compound, symmetry, theory, remark, formation energy [eV atom⁻¹]
Hf2CS MAX phase, "P63/mmc, no. 194", DFT (LDA), doubtful: it includes the strain energy of another functional's geometry, -1.59
RhAu3Hf2, "P4mm, no. 99", hybrid DFT (HSE06), doubtful: it includes the strain energy of another functional's geometry, -0.74
MoHfCN, "Pmn21, no. 31", BEEF-vdW, -, -0.53
InGa2Y3N6, "C2/m, no. 12", r²SCAN+D3(BJ)-ATM, -, -0.96
MgAs3P, "Pc, no. 7", BEEF-vdW, -, -0.23
Zn2MgS3, "P3m1, no. 156", DFT (r2SCAN), -, -1.21
Zn4S2SeTe, "I-42m, no. 121", PET-MAD-S 1.6 (machine-learned potential), -, -0.84
Rb3Cs3Cl2Br4, "C2, no. 5", DFT-PBEsol, -, -1.92
D022 Ni3W, -, r²SCAN+rVV10, -, -0.04
LaCaAsSe, "R3m, no. 160", PET-OMAD-S (machine-learned potential), -, -1.68
magnesium gallium selenide, "P-42m, no. 111", AM05, -, -0.75
Ti5WC3, P3m1, MACE-MPA-0 (machine-learned potential), -, -0.60
MnBaKCsBr6, "P3m1, no. 156", SCAN+rVV10, doubtful: it includes the strain energy of another functional's geometry, -2.00
Ti3CuB4, Pmmm, r²SCAN+rVV10, doubtful: it includes the strain energy of another functional's geometry, -0.86
GaRuMg, "Cmcm, no. 63", DFT-PBEsol, -, -0.22
NbZrCB, "P4/mmm, no. 123", SCAN+rVV10, -, -0.66